First-principles data

DFT-PBEsol predicts that the NaCrF6 (001) surface in #225 (12.2 Å thin film) has an E_vac − EF of 7.3 eV.
hybrid DFT (HSE06) gives the Sc6Sb5Te (010) surface in #12 (6.2 Å thin film) an E_vac − EF of 4.0 eV.
DFT-PBEsol predicts that the Y3Co (001) surface in #62 (6.2 Å thin film) has an E_vac − EF of 3.2 eV.
HSEsol predicts that the PdPt2Sb2 (10-11) surface in #166 (10.3 Å thin film) has an E_vac − EF of 4.9 eV.
HISS predicts that a (100)-cut slab of Ag2Sn (thickness ≈ 7 Å, In substituted for the outermost Sn) has an E_vac − EF of 3.9 eV.
r²SCAN+rVV10 predicts that the Pd4P (110) surface in #88 (7.2 Å thin film) has an E_vac − EF of 4.8 eV.
DFT (r2SCAN) predicts that a (010)-cut slab of Al2Cu (around 8 Å thick, {110} surface in the parent cubic setting, substitutional Ni on the outermost Cu sites) has an E_vac − EF of 4.1 eV.
r²SCAN+SOC gives the Ti2NbZn (100) surface in #139 (3.9 Å thin film) an E_vac − EF of 3.9 eV.
DFT-PBEsol gives the (11-20) surface of YPd2ZnGa2 in P-3m1 (4.3 Å film) an E_vac − EF of 4.4 eV.
DFT (LDA) predicts that a (110) film of Pd2InAl (about 9 Å thick, with Hf for the outermost Al) has an E_vac − EF of 4.4 eV.
DFT-PBEsol gives the V2GaC (11-20) surface in #160 (4.3 Å thin film) an E_vac − EF of 4.2 eV.
DFT (r2SCAN) predicts that a neutral La-site vacancy (VLa) in a sheet of LaH2Cl (72 atoms per supercell) (remark: doubtful: the cell's symmetry or starting geometry may have kept it from a lower structure) has an E_vac − EF of 5.1 eV.
hybrid DFT (HSE06) predicts that the Co3Al4 (11-20) surface in #160 (4.1 Å thin film) (remark: doubtful) has an E_vac − EF of 4.3 eV.
DFT (LDA) predicts that a (001)-cut slab of Ta10Nb (around 7 Å thick, {510} surface in the parent cubic setting, substitutional W on the outermost Ta sites) has an E_vac − EF of 4.2 eV.
DFT (r2SCAN) gives the (11-20) surface of Ba2NiGe in R3m (6.4 Å film) an E_vac − EF of 2.4 eV.
DFT-PBEsol predicts that the ScHfCu (110) surface in #107 (11.1 Å thin film) has an E_vac − EF of 3.5 eV.
DFT (r2SCAN) gives the (10-10) surface of La3RhNi2Sn3 in P-62m (12.8 Å film) an E_vac − EF of 2.7 eV.
DFT (LDA) gives a (100) film of IrCuZnGa (about 10 Å thick, with Au for the outermost Cu) an E_vac − EF of 4.8 eV.
DFT-PBEsol gives the (110) surface of PdAl in P213 (3.4 Å film) an E_vac − EF of 4.4 eV.
vdW-DF2 predicts that the Ca4PdIn (100) surface in #15 (8.5 Å thin film) has an E_vac − EF of 1.5 eV.
DFT-PBEsol predicts that the VWSn (110) surface in #139 (8.9 Å thin film) has an E_vac − EF of 4.7 eV.
hybrid DFT (HSE06) gives the Hf3TaNb2C6 (010) surface in #12 (4.8 Å thin film) an E_vac − EF of 3.8 eV.
DFT-PBEsol gives the La2CoCuO6 (11-20) surface in #148 (10.9 Å thin film) (remark: doubtful: the cell isn't fully relaxed) an E_vac − EF of 5.4 eV.
BEEF-vdW gives a (100)-cut slab of BaAu2InSn (slab thickness of about 9 Å) an E_vac − EF of 4.0 eV.
DFT (r2SCAN) gives the YCuP (11-20) surface in #187 (5.8 Å thin film) an E_vac − EF of 3.8 eV.
MS-PBEl predicts that a (001) film of NiCuTe (about 12 Å thick (on the ordered crystal's own axes), with Mn for the outermost Cu) has an E_vac − EF of 3.8 eV.
DFT (r2SCAN) gives a sheet of SnMoS3Se in C2/m (2 layers) an E_vac − EF of 5.9 eV.
optPBE-vdW predicts that the (110) surface of InNiBi in F-43m (9.0 Å film) has an E_vac − EF of 4.4 eV.
DFT (r2SCAN) predicts that a (100)-cut slab of CaZn2GaAl (film thickness ca. 10 Å, Miller indices {100} referred to the underlying tetragonal lattice) has an E_vac − EF of 4.0 eV.
r²SCAN+rVV10 gives the (110) surface of Y4IrAg3 in P4/mmm (4.9 Å film) an E_vac − EF of 3.2 eV.
TASK predicts that the (11-20) surface of BaLa2Co in P-3m1 (10.1 Å film) has an E_vac − EF of 2.1 eV.
v2-sregTM gives the MgSc2N (10-10) surface in #194 (13.9 Å thin film) an E_vac − EF of 3.3 eV.